Calculated properties

With rev-vdW-DF2, we obtain for the saddle point for N migration into the Ru(0001) surface (the most weakly bound atom of an adsorbed layer of 10.5 N atoms/nm² (6 per cell), with the others left on the surface, between its most stable site up to 2.15 Å deep and that 2.15 to 4.3 Å deep) a height of N above the clean surface's top atoms of -2.81 Å, a distance from N to the nearest Ru of 1.84 Å, a distance from N to the nearest other N of the layer of 4.35 Å and a Bader charge of N of -0.92 e.